monoclinic KNdW2O8 [C2/m, monoclinic], V_O^× defect (site 4 of 5), calculated in a cell of 24 atoms by r²SCAN (remark: doubtful: the cell isn't fully relaxed) => net μ_spin per cell 8 μ_B, maximum spin magnetic moment on a single atom 2.868 μ_B
monoclinic CrGaSe3 [Cc, monoclinic], Ni_Cr defect, sublattice concentration 1/6 by rVV10 => net μ_spin per cell 16 μ_B, maximum spin magnetic moment on a single atom 2.951 μ_B
2H-WSe2 [P63/mmc, hexagonal], Li_W defect, sublattice concentration 1/18 by DSH (remark: doubtful) => net μ_spin per cell 1 μ_B
HfCoAl2 [P4/mmm], Ta substituting for Hf, 1 in 8 by r²SCAN (remark: doubtful) => net μ_spin per cell 6.114 μ_B
tetragonal Rb2MoOBr5 [I4mm, tetragonal], vanadium atom occupying a Mo lattice site, sublattice concentration 1/4 by GGA-PBEsol => net μ_spin per cell 3 μ_B, maximum spin magnetic moment on a single atom 0.408 μ_B
orthorhombic NbVO5 [Pnma, orthorhombic], Cd_V defect, sublattice concentration 1/4 by GGA-PBEsol => net μ_spin per cell 3 μ_B, maximum spin magnetic moment on a single atom 0.941 μ_B
RbMnO2 [P-1], neutral O vacancy (site 6 of 6), 24-atom cell by HSE (remark: not the ground state; doubtful: a missing or small moment may come from starting with too little spin, or none) => net μ_spin per cell 24 μ_B, maximum spin magnetic moment on a single atom 4.002 μ_B
α-PbO2 [Pbcn, orthorhombic], Sc_Pb defect, sublattice concentration 1/8 by r²SCAN => net μ_spin per cell 1 μ_B, maximum spin magnetic moment on a single atom 0.482 μ_B
rhombohedral NiRhF6 [R-3, rhombohedral], V_F^× defect, calculated in a cell of 32 atoms by OFR2 => net μ_spin per cell 11 μ_B, maximum spin magnetic moment on a single atom 1.739 μ_B
monoclinic SbSeCl [P21/m, monoclinic], Se_Sb^× defect, calculated in a cell of 24 atoms by r²SCAN+D3(BJ) (remark: doubtful: it relaxed to a cell whose proportions differ from the given one's by over 8%) => net μ_spin per cell 1 μ_B, maximum spin magnetic moment on a single atom 0.255 μ_B
monoclinic GaAl5As3Sb3 [Pm, monoclinic], V_As^× defect (site 2 of 3), calculated in a cell of 24 atoms by MGGAC (remark: doubtful) => net μ_spin per cell 1 μ_B
monoclinic In2Ga2AlN5 [Cm, monoclinic], N_i^× defect, calculated in a cell of 30 atoms by LAK => net μ_spin per cell 1.011 μ_B, maximum spin magnetic moment on a single atom 0.338 μ_B